Q: What does DFT (PBEsol) give for monoclinic (P21/c) ZrO2 with Gd on 12.5% of the cation sites, Ce on 6.25% of the cation sites and compensating vacancies on 3.12% of the O sites (stress-free, one quasi-random Zr26Gd4Ce2O62 cell) (remark: not checked against measurements)?
A: The shortest edge length of the pseudo-cubic unit cell is 5.219 Å, the intermediate axis length of the pseudocubic unit cell is 5.231 Å and the longest pseudocubic lattice constant is 5.378 Å.

Q: What does DFT (r2SCAN) give for the monoclinic polymorph of Hf0.5Zr0.5O2 (space group P21/c) (clamped to the polar phase's (011) plane at +1% biaxial strain, in its own lowest orientation, one quasi-random Hf16Zr16O64 cell) (remark: not checked against measurements)?
A: The shortest edge length of the pseudo-cubic unit cell is 5.020 Å, the intermediate axis length of the pseudocubic unit cell is 5.243 Å and the longest pseudocubic lattice constant is 5.319 Å.

Task: estimate the r2SCAN+rVV10 result for tetragonal (P42/nmc) HfO2 with Cd on 3.12% of the cation sites and compensating vacancies on 1.56% of the O sites (stress-free, one quasi-random Hf31CdO63 cell) (remark: not checked against measurements).
Answer: shortest edge length of the pseudo-cubic unit cell 5.060 Å, intermediate axis length of the pseudocubic unit cell 5.060 Å and longest pseudocubic lattice constant 5.172 Å

Task: estimate the DFT (LDA) result for P21/c monoclinic Hf0.5Zr0.5O2 with 6.25% Al and 6.25% Y cation-site substitution and 3.12% compensating O-site vacancies (stress-free, one quasi-random Hf14Zr14Al2Y2O62 cell) (remark: not checked against measurements).
Answer: shortest edge length of the pseudo-cubic unit cell 5.097 Å, intermediate axis length of the pseudocubic unit cell 5.142 Å and longest pseudocubic lattice constant 5.226 Å

Task: estimate the DFT (LDA) result for orthorhombic Pca2₁ HfO2 (clamped to the polar phase's (101) plane at -2% biaxial strain, in its own lowest orientation) (remark: not checked against measurements).
Answer: shortest edge length of the pseudo-cubic unit cell 4.878 Å, intermediate axis length of the pseudocubic unit cell 4.989 Å and longest pseudocubic lattice constant 5.182 Å

Q: What does DFT (LDA) give for m-Hf0.5Zr0.5O2 (space group P21/c) with uncompensated oxygen vacancies at 3.12% of oxygen sites (stress-free, one quasi-random Hf16Zr16O62 cell) (remark: not checked against measurements)?
A: The shortest edge length of the pseudo-cubic unit cell is 5.057 Å, the intermediate axis length of the pseudocubic unit cell is 5.167 Å and the longest pseudocubic lattice constant is 5.202 Å.

Task: estimate the DFT (r2SCAN) result for Ca-doped m-HfO2 (P21/c), 9.38 cat% Ca, with 4.69% compensating O vacancies (stress-free, one quasi-random Hf29Ca3O61 cell) (remark: not checked against measurements).
Answer: shortest edge length of the pseudo-cubic unit cell 5.154 Å, intermediate axis length of the pseudocubic unit cell 5.202 Å and longest pseudocubic lattice constant 5.309 Å

Task: estimate the r2SCAN+rVV10 result for antipolar orthorhombic (Pbca) ZrO2 doped with 6.25 cat.% Ge (clamped to the polar phase's (001) plane at -1% biaxial strain, in its own lowest orientation, one quasi-random Zr30Ge2O64 cell) (remark: not checked against measurements).
Answer: shortest edge length of the pseudo-cubic unit cell 4.992 Å, intermediate axis length of the pseudocubic unit cell 5.075 Å and longest pseudocubic lattice constant 5.243 Å

Task: estimate the DFT (r2SCAN) result for antipolar orthorhombic Pbca ZrO2 with a scandium cation fraction of 6.25% and a compensating oxygen-vacancy concentration of 1.56% of O sites (clamped to the polar phase's (111) plane at +1% biaxial strain, in its own lowest orientation, one quasi-random Zr30Sc2O63 cell) (remark: not checked against measurements).
Answer: shortest edge length of the pseudo-cubic unit cell 5.071 Å, intermediate axis length of the pseudocubic unit cell 5.136 Å and longest pseudocubic lattice constant 5.281 Å

Q: What does DFT (PBEsol) give for antipolar orthorhombic (Pbca) HfO2 with Ca on 3.12% of the cation sites and compensating vacancies on 1.56% of the O sites (clamped to the polar phase's (001) plane at +2% biaxial strain, in its own lowest orientation, one quasi-random Hf31CaO63 cell) (remark: not checked against measurements)?
A: The shortest edge length of the pseudo-cubic unit cell is 4.927 Å, the intermediate axis length of the pseudocubic unit cell is 5.122 Å and the longest pseudocubic lattice constant is 5.337 Å.

Q: What does DFT (PBEsol) give for Si-doped tetragonal HfO2 (P42/nmc) with 6.25% of the cation sites substituted (stress-free, one quasi-random Hf30Si2O64 cell) (remark: not checked against measurements; the tetragonal cell is distorted, and is tetragonal only on average)?
A: The shortest edge length of the pseudo-cubic unit cell is 5.025 Å, the intermediate axis length of the pseudocubic unit cell is 5.043 Å and the longest pseudocubic lattice constant is 5.180 Å.

Q: What does hybrid DFT (HSE06) give for Y-doped tetragonal (P42/nmc) ZrO2 with Y on 6.25% of cation sites and compensating vacancies on 1.56% of O sites (stress-free, one quasi-random Zr30Y2O63 cell) (remark: not checked against measurements)?
A: The shortest edge length of the pseudo-cubic unit cell is 5.090 Å, the intermediate axis length of the pseudocubic unit cell is 5.096 Å and the longest pseudocubic lattice constant is 5.180 Å.

Q: What does DFT (PBEsol) give for the tetragonal P42/nmc phase of ZrO2 with Al (6.25% of cation sites) and Si (3.12% of cation sites), charge-balanced by vacancies on 1.56% of the O sublattice (stress-free, one quasi-random Zr29Al2SiO63 cell) (remark: not checked against measurements)?
A: The shortest edge length of the pseudo-cubic unit cell is 5.057 Å, the intermediate axis length of the pseudocubic unit cell is 5.063 Å and the longest pseudocubic lattice constant is 5.150 Å.

Q: What does DFT (LDA) give for tetragonal (P42/nmc) ZrO2 doped with Si on 3.12% of the cation sites, plus uncompensated vacancies on 1.56% of the O sites (stress-free, one quasi-random Zr31SiO63 cell) (remark: not checked against measurements)?
A: The shortest edge length of the pseudo-cubic unit cell is 5.030 Å, the intermediate axis length of the pseudocubic unit cell is 5.035 Å and the longest pseudocubic lattice constant is 5.061 Å.

Q: What does r2SCAN+rVV10 give for tetragonal (P42/nmc) ZrO2 with Lu on 12.5% of the cation sites and Nb on 12.5% of the cation sites (stress-free, one quasi-random Zr24Lu4Nb4O64 cell) (remark: not checked against measurements)?
A: The shortest edge length of the pseudo-cubic unit cell is 5.092 Å, the intermediate axis length of the pseudocubic unit cell is 5.109 Å and the longest pseudocubic lattice constant is 5.189 Å.

Q: What does DFT (LDA) give for Te-doped tetragonal HfO2 (P42/nmc) with 3.12% of the cation sites substituted (stress-free, one quasi-random Hf31TeO64 cell) (remark: not checked against measurements)?
A: The shortest edge length of the pseudo-cubic unit cell is 5.013 Å, the intermediate axis length of the pseudocubic unit cell is 5.013 Å and the longest pseudocubic lattice constant is 5.110 Å.